First-principles data

inverse Heusler Fe2CoGe, bismuth atom occupying a cobalt lattice site (Bi_Co), site fraction 1/8 by r²SCAN -> electronic DOS in a window of about ±0.4 eV centered on the Fermi energy 0.524 states/eV per atom, near-EF spin polarization -32.42 %, net spin magnetisation per cell 48.79 μB, highest spin magnetic moment among all atomic sites 2.985 μB
MnO2 in Fd-3m, Cr substituting for Mn, 1 in 8 by r²SCAN (remark: not the ground state) -> net spin magnetisation per cell 23 μB, highest spin magnetic moment among all atomic sites 2.714 μB
Sn2Pt3S2Se8 in P3m1, No. 156, bromine atom occupying a sulfur lattice site (Br_S) (next to 3 Pt), site fraction 1/6 by r²SCAN (remark: doubtful: it includes the strain energy of another functional's geometry) -> ΔE_sub 0.45 eV
V5Pd (110) surface in C2/m, No. 12, 11.4-Å-thick slab by r2SCAN+SOC -> E_vac − EF 3.67 eV
K2HF in P4/mmm, No. 123, cesium atom occupying a potassium lattice site (Cs_K) (next to 4 F and 2 H), site fraction 1/16 by r2SCAN+D3(BJ) -> ΔE_sub 0.32 eV
SrMgC4 in C2/m by r²SCAN -> volume per atom 15.5 Å³/atom
RhZn, slab model of the (110) surface, ca. 10 Å thick, outermost rhodium exchanged for nickel by HSE (remark: doubtful) -> E_vac − EF 4.28 eV
Ti2V3C4 (001) surface in C2/m, No. 12, 6.3-Å-thick slab by vdW-DF3-opt1 -> E_vac − EF 3.36 eV
Ge2PtSe2Te2 in C2/m, No. 12, nanosheet, 3-layer slab by HSE06+D3 -> E_vac − E_VBM 5.61 eV
Pt2NiPdGe2 in P-4m2, No. 115 by RPA@r2SCAN -> excess enthalpy over a mechanical mixture of P4/nmm PtNiGe and P4/nmm PtPdGe 0.670 meV per atom
BaCu2Sb2 (100) surface in P4/nmm, No. 129, 6.9-Å-thick slab by r²SCAN -> mean nearest-neighbour distance 2.794 Å, film thickness t from the outermost nuclear positions 4.909 Å, shortest nearest-neighbor distance 2.566 Å
HgZn3S3Te in Cm, neutral S vacancy (site 3 of 3), 32-atom cell by r2SCAN+D3(BJ) -> computed width of the largest electronic gap close to EF 0.603 eV, computed HOMO-LUMO energy gap ΔEHL 0.603 eV
LaNiN in P4_2/mmc, No. 131, palladium atom occupying a nickel lattice site (Pd_Ni), dopant: Pd, 25% by HSE -> electronic DOS in a window of about ±0.4 eV centered on the Fermi energy 0.165 states/eV per atom
NaCrSe2 in P-3m1, No. 164, nickel atom occupying a chromium lattice site (Ni_Cr), site fraction 1/9 by r²SCAN -> computed width of the largest electronic gap close to EF 0.959 eV, computed HOMO-LUMO energy gap ΔEHL 0.000 eV
CaCu8Zn4 in C2/m, No. 12, indium atom occupying a zinc lattice site (In_Zn), site fraction 1/8 by HSE12 -> electronic DOS in a window of about ±0.4 eV centered on the Fermi energy 0.270 states/eV per atom
ordered Ge5Sn1.5Si0.5C in Cm, No. 8 by r²SCAN -> mean nearest-neighbour distance of Si 2.029 Å, mean nearest-neighbour distance of Sn 2.272 Å
Ta2MoSi2 in P4/mbm, No. 127 by MACE-MPA-0 (machine-learned potential) -> softest optical mode frequency at q = 0 (negative if unstable) 78.84 1/cm
AuCu3-type YSn3 (111) surface, 10.7-Å-thick slab by GGA-PBEsol -> E_surf 0.54 J m⁻²
ordered Cs0.5Rb0.5MgBi in P4mm, No. 99, indium atom occupying a magnesium lattice site (In_Mg), site fraction 1/8 by r²SCAN -> ΔE_sub 0.98 eV
YPd5Al2 (100) surface in I4/mmm, No. 139, 10.2-Å-thick slab by rev-vdW-DF2 -> E_vac − EF 4.48 eV
TiRhCu in I4mm, No. 107, neutral interstitial oxygen (O_i), relative to the pure elements, supercell of 27 atoms by HSE (remark: doubtful: it includes the strain energy of another functional's geometry) -> defect formation enthalpy ΔHf -0.85 eV
ZrRuCoGa in F-43m by GGA-PBEsol -> softest optical mode frequency at q = 0 (negative if unstable) 193.4 1/cm
ordered Cd0.8Hg0.2S0.2Te0.8 in R3m, No. 160 by EV93 -> me* 0.08 m_0
MnPt7 in I4/mmm, No. 139, iron atom occupying a manganese lattice site (Fe_Mn), site fraction 1/4 by GGA-PBEsol -> electronic DOS in a window of about ±0.4 eV centered on the Fermi energy 1.109 states/eV per atom, near-EF spin polarization 6.86 %, highest spin magnetic moment among all atomic sites 3.937 μB